Computed values

[PBEsol] CaAgGeSi2 (I4mm, no. 107): lowest optical phonon frequency at Γ (imaginary shown as negative) = 60.40 1/cm
[MS-PBEl] CaPdPtGe2 (I-4m2): density of states N(E) averaged over approximately EF ± 0.2 eV = 0.504 states/eV per atom
[SevenNet-0 (machine-learned potential)] RbNa2Bi (Fm-3m, no. 225): enthalpy of formation = -0.3 eV atom⁻¹
[LDA+U] BaYCuSe3 (Cmcm), -2% biaxial strain in the (001) plane: calculated E_gap = 0.9 eV
[SevenNet-0 (machine-learned potential)] Sr3ZnO (Pm-3m, no. 221): cell volume per atom = 28 Å3/atom
[r2SCAN] La2PdCu (Amm2): unit cell dimension a = 4.629 Å, lattice parameter b = 3.984 Å, lattice constant c = 11.06 Å, calculated density = 7.287 g/cc, average nearest-neighbor distance = 2.951 Å
[mBEEF] Cs4H2ClBr (P2/m, no. 10), at 6 GPa: calculated direct band gap = 3.754 eV
[HSE06] RhCu2In (P4/mmm, no. 123), uniaxial [001] strain of -1.2%: density of states N(E) averaged over approximately EF ± 0.2 eV = 0.190 states/eV per atom, Fermi-surface average of vF = 7.862 10⁵ m/s, E_strain = 0.830 meV per atom, tension-positive uniaxial stress = -1.444 GPa
[PBEsol] ScSnIO6 (P312, no. 149), biaxial ε∥ = -1.2%, (0001) plane (remark: doubtful): mean clamped-ion dielectric constant = 6.098, zero-frequency electronic refractive index (directional average) = 2.469
[DD-PBE0] SnGeSeTe (P21/m), +1% uniaxial strain along [010] (remark: doubtful: the step to a band edge, which was taken from another method's bands, may not hold here): calculated direct band gap = 0.668 eV
[evGW0@r2SCAN] RbAgBr2 (R-3m, no. 166), lattice parameters set to RbKBr2 values: calculated direct band gap = 4.617 eV
[AM05] Ru3Rh2Al5 (P2/m, no. 10): enthalpy of formation = -0.8 eV atom⁻¹
[PBEsol] Y3AgAl3Ge2 (P-62m, no. 189): room-temperature resistivity = 55 μΩ·cm
[r2SCAN] ScAlN2 (I41/amd), +0.75% biaxial strain in the (001) plane: strain component in the direction normal to (001) = -0.453 %
[PET-MAD-S 1.6+D3(BJ) (machine-learned potential)] Ga2Al2TeSe5 (P1): Voigt–Reuss–Hill shear modulus = 21.79 GPa, Young's modulus E in the Hill approximation = 53.76 GPa, ω_max(Γ) of the simulation cell = 409.5 1/cm, ΔH_mix relative to GaAlSe3 (Cc) and GaAlTe3 (Cc) = 2.216 meV per atom, Poisson's ratio (Hill) = 0.233, longitudinal sound speed in the polycrystalline material = 3.706 km/s
[PBEsol+DMFT] V3Al4 (Immm, no. 71): maximum long-time d-shell magnetic moment in the paramagnetic phase = 0.623 Bohr magnetons, maximum equal-time d-shell moment = 2.036 Bohr magnetons, effective mass enhancement = 1.476
[r2SCAN+D3(BJ)] In2AlAs2Sb (I-4m2, no. 119): calculated direct band gap = 0.533 eV
[WC] Na2CuAg3Cl6 (C2, no. 5): calculated E_gap = 1.1 eV
[SevenNet-l3i5 (machine-learned potential)] RuIr4 (R-3m, no. 166): Voigt–Reuss–Hill shear modulus = 122.6 GPa, Young's modulus E in the Hill approximation = 329.4 GPa, c11 = 544.2 GPa, c12 = 268.6 GPa, c13 = 239.1 GPa, c33 = 580.7 GPa
[GW (G0W0 from r2SCAN)] NaLaTe2 (P-3m1): calculated E_gap = 2.3 eV
[PBEsol] aluminium vanadate (Cmcm, no. 63): cell volume per atom = 11 Å3/atom
[r2SCAN] WNbGeSi3 (Cm, no. 8): enthalpy of formation = -0.3 eV atom⁻¹
[r2SCAN] Mg3SSe2 (Immm, no. 71): enthalpy of formation = -1.5 eV atom⁻¹
[r2SCAN] ordered Si0.5Ge0.5 (Pmma, no. 51), biaxial ε∥ = +3%, (010) plane (remark: doubtful: the gap is so narrow that the bands may be crossed or inverted): calculated E_gap = 0.1 eV [experiment: Si0.5Ge0.5 (alloy, amorphous): optical gap 1.43 eV (film, hydrogenated a-Si,Ge:H, about 50 at.% Ge, magnetron sputtered, Tauc plot)]